DFT results

DFT-PBE predicts that orthorhombic ordered NaSbS₁.₅Se₀.₅ [Imm2] has a formation energy per atom of -0.62 eV per atom.
LAK predicts that rhombohedral ordered In₀.₂₅Ga₀.₂₅Al₀.₅P [R3m] (2 + 2 superlattice) has a calculated bandgap energy of 1.92 eV.
DFT-PBEsol predicts that MnPtPdNi [Pmmm] has a cell volume per atom of 13.2 Å³ per atom.
DFT-PBEsol gives trigonal ordered Sn₀.₁₂₅Ge₀.₁₂₅Si₀.₇₅ [P3m1] (3 + 3 superlattice) a calculated bandgap energy of 0.00 eV.
SevenNet-0 (machine-learned potential) gives rhombohedral HfTiCO [R3m] a formation energy per atom of -1.80 eV per atom.
DFT-PBE gives orthorhombic ordered In₀.₅Ga₀.₅As₀.₅P₀.₅ [Pmm2] (3 + 3 superlattice) a cell volume per atom of 25.0 Å³ per atom.
PBE0@PBE gives monoclinic ordered Zn₀.₂₅Cd₀.₂₅Hg₀.₅S [Pm] (1 + 1 superlattice) a calculated bandgap energy of 2.03 eV.
DFT-PBEsol predicts that trigonal ordered HgS₀.₅Se₀.₅ [P3m1] (remark: doubtful) has a formation energy per atom of -0.18 eV per atom.
DFT-PBE gives trigonal Gd₂LaYO₆ [P3m1] (1 + 1 superlattice) a highest spin magnetic moment among all atomic sites of 6.882 μB.
DFT-PBEsol gives tetragonal In₃GaAl₂As₆ [P-4m2] a ρ of 5.003 g/cm³, a mean distance to the closest neighbouring atom of 2.512 Å, a unit cell dimension a of 4.157 Å, a lattice constant c of 17.63 Å and a mean interatomic distance between arsenic and its 4 nearest neighbouring atoms of 2.547 Å.
DFT-PBEsol predicts that In2AlGaO6 [P-6m2] (1 + 1 superlattice) (remark: doubtful) has a direction-averaged hole mass mh (harmonic mean) of 1.803 m0.
r2SCAN+rVV10 gives a free-standing 2D crystal of Ge₂Sb₂S₅ (two layers, parallel, S over Sb) a unit cell dimension a of 3.845 Å, a mean distance to the closest neighbouring atom of 2.668 Å, a thickness between the outermost atoms of 28.37 Å and a center-to-center interlayer distance of 15.68 Å.
PBE+D3(BJ) predicts that a free-standing 2D crystal of MoSTe (remark: doubtful) has an electron affinity χ of 3.28 eV.
DFT-PBE gives orthorhombic Cu₄CoNiSn₂ [Amm2] (1 + 1 superlattice) a mean interatomic distance between cobalt and its 12 nearest neighbouring atoms of 2.691 Å.
PET-OMat-S (machine-learned potential) gives SnGe3Se2S2 [Pm] (1 + 1 superlattice) a ΘD (elastic) of 231.4 K.
DFT-PBEsol predicts that orthorhombic HfVO₄ [Cmmm] (1 + 1 superlattice) (remark: doubtful) has a N(E) within ~0.4 eV of EF of 0.446 states/eV per atom and a spin polarization near the Fermi level of 98.21 %.